When orthorhombic HfMoP2 (Imm2) is calculated with PET-MAD-S 1.6 (machine-learned potential), the lowest zone-centre optic mode frequency (negative when imaginary) is 142.2 cm^-1.
When the monoclinic AlInN6Sc4(010) surface (C2/m) (t_film = 9.4 Å) is calculated with LDA, the CBM depth below vacuum is 2.9 eV.
We ran r2SCAN on α-O4Sr2V (I4/mmm) and found that its near-Fermi-level density of states (DOS, window half-width ≈ 0.4 eV) is 0.266 states/eV per atom, its spin polarisation in the vicinity of the Fermi level is 94.86 % and its max. atomic spin moment m_s is 0.795 Bohr magnetons.
When Li2CPN (Fmm2) is calculated with PBEsol, the calculated density is 1.319 g/cm3, the nearest-neighbor distance averaged over all atoms is 1.740 Å, the ⟨d_NN⟩ for N is 1.216 Å and the ⟨d_NN⟩ for P is 1.671 Å.
We ran r2SCAN+D4 on neutral Al_{i} in trigonal AlIn2Sb3 (P3m1) (pure-element reservoirs, 24-atom supercell) (remark: doubtful: it includes the strain energy of another functional's geometry) and found that its energy of formation is 2.2 eV.
When monoclinic Al6As2GaInP6 (Cm) is calculated with LDA, the volume is 21 A^3/atom.
When the L10 FeNi(101) surface (P4/mmm) (t_film = 8.2 Å) is calculated with PBE, the workfunction is 4.9 eV.
We ran PW91 on monoclinic Ge2Ir2PdPtSi2 (Pm) and found that its volume is 16 A^3/atom.
We ran PBE on the L21 Cu2InLu(110) surface (t_film = 4.6 Å) and found that its specific surface energy is 1.2 J/m2.
We ran WC on orthorhombic CSi (Pmma) and found that its near-Fermi-level density of states (DOS, window half-width ≈ 0.4 eV) is 0.147 states/eV per atom.
We ran SevenNet-l3i5 (machine-learned potential) on the (11-20) surface of wurtzite GaN (P63mc) (4.8 Å film) and found that its specific surface energy is 1.6 J/m2.
When the tetragonal O4SiSn(100) surface (P-42_1m) (t_film = 4.4 Å) is calculated with HSE06@PBE, the ionization potential (IP) is 9.3 eV.
We ran rSCAN on a sheet of Mo2S3Se and found that its CBM depth below vacuum is 4.1 eV.
We ran TPSS on trigonal Fe6Ge3Si3Zr (P3m1) (remark: not the ground state; doubtful: it includes the strain energy of another functional's geometry) and found that its mixing enthalpy with respect to P6/mmm ZrFe6Ge6 and P6/mmm ZrFe6Si6 is 14.29 meV atom⁻¹.
We ran PBE on a (110) film of InSb (t ≈ 9 Å, outermost Sb atoms replaced with P) and found that its ionization potential (IP) is 4.9 eV.
We ran vdW-DF-cx on As_{Sb} in trigonal CaSb2Zn2 (P-3m1) (1 out of 12) (remark: doubtful: it includes the strain energy of another functional's geometry) and found that its substitution energy E_sub is -0.6 eV.